When a substitutional lead impurity at the aluminum site (Pb_Al) in Cr3Al (Pm-3n) (1 in 8) is calculated with r²SCAN+rVV10, the density of states within about 0.4 eV of the Fermi energy is 0.687 states/eV per atom. We ran HISS on a substitutional gold impurity at the platinum site (Au_Pt) in SrMgHfPt2 (I-4m2) (1 in 10) and found that its density of states within about 0.4 eV of the Fermi energy is 0.485 states/eV per atom. When a substitutional antimony impurity at the arsenic site (Sb_As) (site 3 of 4) in InGa5N2As4 (Pm) (1 in 8) is calculated with BEEF-vdW (remark: doubtful: it includes the strain energy of another functional's geometry), the substitutional energy is 0.7 eV. When CrAsTe(100) surface (Pca2_1) (6.3 Å film) is calculated with SCAN+rVV10, the net spin moment is 1.0 Bohr magnetons per atom. We ran r²SCAN+D3(BJ) on the (100) surface of Hg2ZnTe3 (I-4m2) (11.2 Å film) and found that its electron affinity is 4.1 eV. When Sn2Ge4TeS5 (Pm) is calculated with DFT-PBEsol, the crystal density is 4.805 g cm⁻³, the nearest-neighbor distance averaged over all atoms is 2.489 Å, the lattice parameter a is 5.793 Å, the cell length b is 3.801 Å, the c is 12.88 Å and the β (conventional cell) is 96.11 °. When a substitutional cobalt impurity at the copper site (Co_Cu) in delafossite copper aluminum dioxide (R-3m) (1 in 16) is calculated with r²SCAN+rVV10 (remark: doubtful: it includes the strain energy of another functional's geometry), the substitutional energy is 0.5 eV. We ran HSE12 on Ba2HgAsBi(100) surface (Cmc2_1) (9.5 Å film) and found that its calculated band gap is 0.8 eV. When Ge2Ga2Bi2SeS (Pm) is calculated with HSE06+D3, the crystal density is 6.020 g cm⁻³, the nearest-neighbor distance averaged over all atoms is 2.498 Å, the average distance between Se and its 3 nearest neighbours is 2.551 Å and the average distance between S and its 3 nearest neighbours is 2.440 Å. We ran DFT-PBEsol on ZrPtZnIn (F-43m) and found that its formation enthalpy is -0.6 eV per atom. We ran HSE06+D3(BJ) on a substitutional indium impurity at the platinum site (In_Pt) in SnPtS3Se (Cm) (1 in 6) and found that its calculated maximum bandgap in the neighbourhood of the Fermi energy is 1.251 eV and its calculated electronic gap between occupied and empty levels is 0.000 eV. We ran DFT-HSE06 on a substitutional gold impurity at the rhodium site (Au_Rh) in C15 LaRh2 (Fd-3m) (1 in 16) (remark: doubtful: the average over energy may be far from the value at the Fermi level itself, and can even change the other way) and found that its density of states within about 0.4 eV of the Fermi energy is 0.429 states/eV per atom. We ran DFT-r2SCAN on a neutral magnesium vacancy (V_Mg) (site 2 of 3) in Mg3S2Se (Cc) (72-atom cell, from the pure elements) and found that its defect formation energy is 6.4 eV. We ran DFT-r2SCAN on CaMgAl4 (F-43m) and found that its lattice parameter a is 7.819 Å. When MgTl2CoF6 (Fm-3m) is calculated with DFT-r2SCAN, the density of states within about 0.4 eV of the Fermi energy is 0.421 states/eV per atom, the spin polarization P close to the Fermi level is -100 % and the maximum atom-resolved spin moment is 2.708 μB. When a substitutional vanadium impurity at the hafnium site in Hf4GeSi (P4/mcc) (1 in 16) is calculated with DFT-HSE06, the substitutional energy is 1.2 eV. We ran DFT-r2SCAN on a neutral calcium self-interstitial (Ca_i) in Ca2Au4InAl3 (P-4m2) (30-atom cell) and found that its max. displacement of host atoms is 1.598 Å. We ran vdW-DF-cx on a substitutional platinum impurity at the indium site (Pt_In) (site 1 of 2) in cubic diindium trioxide (1 in 16) and found that its calculated maximum bandgap in the neighbourhood of the Fermi energy is 0.653 eV and its calculated electronic gap between occupied and empty levels is 0.000 eV. When undoped In2O3 (bixbyite, Ia-3) is measured, the band gap is 2.93 eV. We ran PET-OMAD-S (machine-learned potential) on CuBSSe (Cc) and found that its atomic volume is 15 A^3/atom. We ran DFT-PBEsol on K4NaAt5(11-20) surface (R-3m) (5.0 Å film) and found that its electron affinity is 2.2 eV. We ran rev-vdW-DF2 on CdZnS2(110) surface (Pmn2_1) (13.7 Å film) and found that its valence band maximum below the vacuum level is 5.9 eV. We ran DFT-PBEsol on CrPd8 (I4/mmm) (remark: not the ground state) and found that its frequency of the lowest Γ-point optical mode (negative values denote imaginary frequencies) is 114.5 1/cm. We ran r²SCAN+D3(BJ) on a substitutional oxygen impurity at the carbon site (O_C) (next to 3 Hf and 3 Zr) in Hf3ZrC2N2 (R3m) (1 in 8) and found that its density of states within about 0.4 eV of the Fermi energy is 0.243 states/eV per atom. We ran DFT-r2SCAN on the (010) surface of InSb2Se (P-1) (14.0 Å film) and found that its electron affinity is 3.9 eV.